Simulation summary

According to r²SCAN+rVV10+SOC, Ti$_{6}$MoAl$_{5}$ (Cmmm, no. 65) has a density of electronic states g(E) within roughly 0.4 eV on either side of the Fermi level of 0.809 states/eV per atom.
According to DFT-PBEsol, Ni$_{5}$PdAl$_{2}$ (I4/mmm, no. 139) (remark: without LO-TO splitting) has a top zone-centre optical mode of 360 1/cm.
At the r²SCAN+D3(BJ)-ATM level, C$_{22}$H$_{32}$S$_{4}$ (P-1, no. 2) shows an electron effective mass of 2.54 m_e.
At the DFT (LDA) level, CdZn4Te5 (R-3m) (remark: doubtful) shows a density of electronic states g(E) within roughly 0.2 eV on either side of the Fermi level of 0.429 states/eV per atom.
According to DFT-PBEsol, AgPbTeF (P4/nmm, no. 129) has a C$_{33}$ of 65.33 GPa, a C$_{44}$ of 26.56 GPa, a VRH Poisson's ratio of 0.336, a longitudinal sound velocity v$_{l}$ (polycrystalline) of 3.176 km/s, a transverse wave speed c$_{T}$ in a polycrystalline solid of 1.578 km/s and an elastic Debye temperature θ$_{D}$ of 188.8 K.
At the DFT-r2SCAN level, corundum-type V$_{2}$O$_{3}$ (R-3c, no. 167) (ε_[11-20] = +3%, uniaxial) shows a total magnetic moment per atom of 0.80 μ_B/atom.
At the DFT-r2SCAN level, NiCu$_{5}$ (Cmmm, no. 65) (under an applied pressure of 10 GPa) shows a density of electronic states g(E) within roughly 0.2 eV on either side of the Fermi level of 0.348 states/eV per atom.
At the MGGAC level, SrAuSe$_{2}$ (C2/m, no. 12) shows an electron effective mass of 0.24 m_e.
According to DFT-HSE06, Al$_{4}$NP$_{2}$Sb (P1, no. 1) has a density of electronic states g(E) within roughly 0.4 eV on either side of the Fermi level of 0.089 states/eV per atom.
According to DFT-r2SCAN, Ag5Au2 (I4/mmm) has a density of electronic states g(E) within roughly 0.2 eV on either side of the Fermi level of 0.270 states/eV per atom, a Voigt–Reuss–Hill shear modulus of 28.86 GPa, a modulus of elasticity (Hill average) of 79.89 GPa, a C$_{11}$ of 159.6 GPa, a C$_{12}$ of 76.09 GPa and a C$_{13}$ of 106.8 GPa.
At the DFT-PBEsol level, AlCo$_{5}$Ni$_{4}$ (P3m1, no. 156) shows a total magnetic moment per atom of 0.96 μ_B/atom.
At the SevenNet-l3i5 (machine-learned potential) level, Mg$_{2}$Sc$_{2}$O$_{5}$ (P6$_{3}$/mmc, no. 194) (ε_[1-100] = -3%, uniaxial) shows a volume of 12.4 Å^3/atom.